Calculated properties

As<sub>5</sub>Ga<sub>3</sub>In<sub>2</sub> [R3m, no. 160], (11-20) face, 6.2 Å thick film by GGA-PBE → ionization potential 4.96 eV
Al<sub>3</sub>Ga<sub>3</sub>La<sub>2</sub>Pt<sub>4</sub> [P6/mmm, no. 191] by GGA-PBEsol → formation enthalpy -0.92 eV per atom
Si<sub>5</sub>Sn<sub>2</sub> [R3m, no. 160], substitutional antimony impurity at the tin site (Sb<sub>Sn</sub>) (site 1 of 4), substituted fraction x = 1/12 by r²SCAN → substitutional energy 0.66 eV
AuCdSb [F-43m] by SCAN (remark: doubtful) → N(E) within ~0.4 eV of E<sub>F</sub> 0.313 states/eV per atom
AsBiO<sub>4</sub> [I4<sub>1</sub>/a, no. 88], (001) face, 8.7 Å thick film by BLYP → calculated direct band gap 2.863 eV
FeNiP4 [P2/m], (110) surface, 5.0 Å film by DFT-LDA (remark: doubtful) → vacuum work function 4.90 eV
Pt2CdIn3Zn2 [I4mm] by GGA-PBEsol → theoretical density 11.34 g cm⁻³, average nearest-neighbor distance 2.783 angstrom, a 5.053 angstrom, c 11.22 angstrom, average bond length from Cd to its 10 closest atoms 2.864 angstrom, average bond length from In to its 10 closest atoms 2.876 angstrom
Br<sub>2</sub>Sr [Pnma, no. 62] by HSE06@PBE → calculated direct band gap 5.510 eV